DFT results

r2SCAN+rVV10 predicts that Sc<sub>2</sub>Se<sub>3</sub> (P2<sub>1</sub>/m) has a shortest Sc–Se bond length of 2.59 Å.

DFT-r2SCAN gives Y<sub>2</sub>TiPd<sub>3</sub>Ga<sub>4</sub> (P-4m2) a shortest Pd–Ga bond length of 2.47 Å, a shortest Ti–Ga bond length of 2.61 Å and a shortest Y–Ga bond length of 3.10 Å.

DFT-r2SCAN predicts that Ta6MoFe5 (Cmmm) has a shortest Ta–Fe bond length of 2.64 Å and a shortest Ta–Mo bond length of 2.69 Å.

DFT-r2SCAN predicts that ordered CoGa<sub>0.2</sub>Al<sub>0.8</sub> (P4/mmm) has a shortest Co–Al bond length of 2.45 Å and a shortest Co–Ga bond length of 2.46 Å.

DFT-r2SCAN gives KPdRhF6 (Imma) a shortest Rh–F bond length of 1.97 Å, a shortest Pd–F bond length of 2.13 Å and a shortest K–F bond length of 2.70 Å.

DFT-r2SCAN gives Zr<sub>4</sub>FePd (P4/mcc) a shortest Fe–Fe bond length of 2.70 Å, a shortest Pd–Pd bond length of 2.70 Å and a shortest Zr–Fe bond length of 2.75 Å.

DFT-r2SCAN predicts that ordered Sr<sub>0.5</sub>Ca<sub>0.5</sub>Ga<sub>2</sub> (Immm) has a shortest Ga–Ga bond length of 2.46 Å, a shortest Ca–Ga bond length of 3.37 Å and a shortest Sr–Ga bond length of 3.38 Å.

DFT-r2SCAN predicts that Zr<sub>2</sub>Co<sub>3</sub>Cu (P6<sub>3</sub>/mmc) has a shortest Co–Co bond length of 2.39 Å, a shortest Co–Cu bond length of 2.53 Å and a shortest Zr–Co bond length of 2.86 Å.

r2SCAN+rVV10 gives CrTi<sub>4</sub>Te<sub>8</sub> (C2/m) a shortest Ti–Te bond length of 2.72 Å and a shortest Cr–Te bond length of 2.77 Å.

DFT-r2SCAN predicts that Au<sub>4</sub>GaSn<sub>5</sub> (Immm) has a shortest Au–Ga bond length of 2.65 Å and a shortest Au–Sn bond length of 2.73 Å.

r2SCAN+rVV10 predicts that Tl<sub>2</sub>TaSCl<sub>5</sub> (I4mm) has a shortest Ta–S bond length of 2.21 Å, a shortest Ta–Cl bond length of 2.38 Å and a shortest Tl–Cl bond length of 3.39 Å.

DFT-r2SCAN predicts that Ti<sub>5</sub>RhPt<sub>2</sub> (P-4m2) has a shortest Ti–Ti bond length of 2.47 Å, a shortest Ti–Rh bond length of 2.49 Å and a shortest Ti–Pt bond length of 2.73 Å.